Calculated properties

SCAN run on B₄MnNb in No. 47 finished: DOS near E_F (about ±0.4 eV) = 0.328 states/eV per atom, maximum local spin moment = 3.217 Bohr magnetons
BLYP run on CuHg₂Ir in No. 123 finished: DOS near E_F (about ±0.2 eV) = 0.421 states/eV per atom, Fermi-surface average of v_F = 6.426 10⁵ m/s
PBEsol run on HfMoN₄W₂ in No. 187, uniaxial strain ∥ [0001]: +1.5%, transverse dimensions constant finished: average nearest-neighbor distance = 2.179 Å, smallest first-neighbour distance of hafnium = 2.287 Å, d_max from Hf to its first coordination shell = 2.287 Å
PBEsol run on T′-CuLa₂O₄ in No. 139 finished: unit cell dimension a = 3.963 Å, length of lattice vector c = 12.51 Å, calculated density = 6.852 g/cm^3, average nearest-neighbor distance = 2.195 Å; vs experimental value: a = 3.79, c = 13.19 Å (K2NiF4 type, oxygen excess delta, non-superconducting); CuLa2O4 (Cmce): density 7.03 g/cm³ (single crystal, annealed in N2)
PBE+D3(BJ) run on Hf2ZrVSe8 in P-3m1 finished: theoretical E_gap = 0.00 eV
PBE+D3(BJ) run on H₄O₃Sr in No. 26, +1.6% (100) biaxial strain finished: d_max from H to its first coordination shell = 1.015 Å, (100) out-of-plane strain = -0.927 %
PBEsol run on PbHgSSe in Pmm2 finished: theoretical lowest direct band-gap energy E_dir = 0.923 eV
r²SCAN run on 8H-SZn, -1.2% (0001) biaxial strain finished: (0001) out-of-plane strain = 0.755 %
HSE06@PBE run on cubic perovskite CsF₃Pb, at 2 gigapascals finished: theoretical lowest direct band-gap energy E_dir = 3.725 eV
PBEsol run on PbFCl-type BaBrF finished: static dielectric constant κ = 8.7
PBEsol0 run on In2Ga2AlSb5 in C2221 (remark: doubtful: it includes the strain energy of another functional's geometry) finished: relative energy vs. C2 ordering = 0.294 meV atom⁻¹
PBE+D3(BJ) run on In5GaTe2Se4 in P3m1 finished: unit cell dimension a = 4.094 Å, length of lattice vector c = 25.02 Å, calculated density = 5.556 g/cm^3, average nearest-neighbor distance = 2.697 Å, smallest first-neighbour distance of tellurium = 2.812 Å, d_max from Te to its first coordination shell = 2.815 Å
PBE run on Ba3Ti2SnO9 in Cmmm (remark: doubtful) finished: conduction-band effective mass = 1.30 m_e
PBE run on CdGePSb in R3m finished: DOS near E_F (about ±0.2 eV) = 0.520 states/eV per atom, Fermi-surface average of v_F = 3.581 10⁵ m/s
rVV10 run on HfTe₂, nanosheet finished: work function = 4.83 eV
PBEsol run on Pb2SnNbO6 in P4/mmm finished: DOS near E_F (about ±0.2 eV) = 0.487 states/eV per atom